Simulation summary

With r2SCAN, we obtain for CuZn3InS5 [P1] an atomic volume of 20.2 A^3/atom.
With HSE06 + SOC, we obtain for hole carriers in rhombohedral Ba₃MgPtO₆ [R3̄c, #167] (remark: The holes are so heavy that they may hop rather than move in bands, which the calculation assumes) a (PF/τ)_max (300 K) of 6.9 ×10¹⁰ W/(m K² s), a (PF/τ)_max (600 K) of 6.1 ×10¹⁰ W/(m K² s) and a (PF/τ)_max (900 K) of 5.6 ×10¹⁰ W/(m K² s).
With HSE06, we obtain for rhombohedral Mg₂InVO₆ [R3, #146] a clamped-ion dielectric permittivity ε(∞) of 4.58, an optical index n of 2.14, a birefringence of 0.061, a R (below E_g) of 0.132 and an electronic polarizability α_e of 13.8 Å³ per formula unit.
Calculations on triclinic Bi₂MgTiO₆ [P1, #1] with r2SCAN (remark: signs depend on the cell's orientation) yield an electro-optic tensor element r32 of -3.44 pm/V, an electro-optic tensor element r21 of 2.69 pm/V, an electro-optic tensor element r52 of 2.40 pm/V, an electro-optic tensor element r43 of -2.21 pm/V, an electro-optic tensor element r53 of 1.80 pm/V and an electro-optic tensor element r41 of 1.57 pm/V.
Calculations on hole carriers in trigonal Mg₂CdO₃ [P3̄m1, #164] with r²SCAN + SOC yield a Seebeck coefficient S at T = 600 K and doping concentration 1e+18 cm⁻³ of 864 μV/K, a Seebeck coefficient S at T = 600 K and doping concentration 1e+19 cm⁻³ of 665 μV/K, a Seebeck coefficient S at T = 600 K and doping concentration 1e+20 cm⁻³ of 467 μV/K and a Seebeck coefficient S at T = 600 K and doping concentration 1e+21 cm⁻³ of 270 μV/K.
Calculations on clinopyroxene MgGeO₃ with r2SCAN yield an electron Fröhlich coupling constant of 1.60, an electron polaron binding energy of 125 meV, a polaron-renormalized electron effective mass of 0.51 mₑ, a hole–LO-phonon Fröhlich coupling α_h of 4.19, a hole polaron stabilization energy of 345 meV and a mean polar LO phonon energy of 77 meV.
Calculations on rhombohedral GaSb₃(PO₄)₆ [R3, #146] with r2SCAN yield a largest longitudinal component of the piezoelectric stress tensor in any direction of 0.08 C/m2, a maximum d_33 over all directions of 0.5 pC/N, a largest shear component of the piezoelectric strain tensor of 0.6 pC/N, an absolute value of the hydrostatic piezoelectric charge coefficient of 0.9 pC/N, a maximum longitudinal piezoelectric voltage coefficient g_33* of 8.4 mV m/N and a maximum k_t² of 0.1 %.
Calculations on monoclinic AgPO₄ [C2/c, #15] with HSE06 yield a clamped-ion dielectric permittivity ε(∞) of 4.46, an optical index n of 2.11, a birefringence of 0.333, a R (below E_g) of 0.128 and an electronic polarizability α_e of 10.5 Å³ per formula unit.
With r²SCAN+rVV10, we obtain for orthorhombic BaLaAgTe₂S [Cmcm, #63] (300 K) a frequency below which phonons contribute 50% of κ_L in 100 nm grains of 42 1/cm and a frequency below which phonons contribute 90% of κ_L in 100 nm grains of 101 1/cm.
Calculations on tetragonal MgMnGe [P4/nmm, #129] with r2SCAN yield an a-axis thermal pressure coefficient at room temperature of 3.1 MPa/K, a ∂P_b/∂T at constant strain at room temperature of 3.1 MPa/K and a c-axis thermal pressure coefficient at room temperature of 3.5 MPa/K.
Experimentally, BP (zincblende, F-43m) has a zone-centre LO phonon of 829 cm⁻¹. With r2SCAN, we obtain for wurtzite BP [P63mc] a frequency of the strongest IR mode of 815 1/cm, an intensity of the strongest infrared line of 58.3 km/mol, an infrared intensity sum of 86.1 km/mol and a highest infrared-active longitudinal optical mode frequency of 820 1/cm.
Calculations on tetragonal AgMg₂InTe₄ [I4̄2m, #121] with HSE06 + SOC yield an a-axis electrical conductivity per relaxation time σ/τ of the undoped material at 900 K of 6.2e-05 ×10¹⁸ per Ω m s and an intrinsic c-axis conductivity per unit relaxation time (σ_c/τ) at T = 900 K of 5.1e-05 ×10¹⁸ per Ω m s.
Calculations on MgHgO2 [R-3m] with r2SCAN yield a mean polar LO phonon energy of 67 meV.
Calculations on ordered chalcopyrite ZnSnP₂ with r2SCAN yield a largest longitudinal component of the piezoelectric stress tensor in any direction of 0.03 C/m2, a maximum d_33 over all directions of 0.2 pC/N, a largest shear component of the piezoelectric strain tensor of 0.5 pC/N, an absolute value of the hydrostatic piezoelectric charge coefficient of 0.0 pC/N, a maximum longitudinal piezoelectric voltage coefficient g_33* of 2.0 mV m/N and a maximum k_t² of 0.0 %.
With r²SCAN+rVV10, we obtain for cubic Tl₃TaSe₄ [I4̄3m, #217] an atomic volume of 30.5 A^3/atom.
Calculations on conduction electrons in tetragonal Ba₂Ca₂P₂O [I4/mmm, #139] with HSE06 + SOC yield a (PF/τ)_max (300 K) of 3.0 ×10¹⁰ W/(m K² s), a (PF/τ)_max (600 K) of 8.1 ×10¹⁰ W/(m K² s) and a (PF/τ)_max (900 K) of 14 ×10¹⁰ W/(m K² s).